{"compound": "PtCu", "space_group": "P4/nmm, tetragonal", "method": "WC", "density of states within about 0.2 eV of the Fermi level [states/eV per atom]": 0.817, "mean Fermi velocity [10⁵ m/s]": 4.265}
{"compound": "TiTa2C3", "space_group": "Immm, orthorhombic", "system": "in the HfTa2C3 lattice", "method": "DFT (LDA)", "density of states within about 0.2 eV of the Fermi level [states/eV per atom]": 0.322}